Computed values

LDA predicts that ordered Mg0.25Cd0.25Hg0.5Se [P-1, #2] (remark: doubtful: it includes the strain energy of another functional's geometry) has an energy of mixing from MgHgSe2 and CdHgSe2 in the C2/c structure of 1.936 meV/atom.